Calculated properties

We ran r2SCAN on KRbTiBrCl5 (Imm2) and found that its volume is 28 Å³/atom.
When BaPt2AsSb(010) (P21/m, no. 11) (film 4.6 angstroms in thickness) is calculated with MVS (remark: doubtful), the density of states within about 0.2 eV of the Fermi level is 0.427 states/eV per atom.
We ran PBEsol on Au6CuIn2(110) (P42/mnm, no. 136) (film 12.5 angstroms in thickness) and found that its surface energy is 1.0 J/m2.
When Sc2Ni2Zn(010) (Immm, no. 71) (film 5.1 angstroms in thickness) is calculated with r²SCAN+rVV10, the theoretical band gap is 0.0 eV.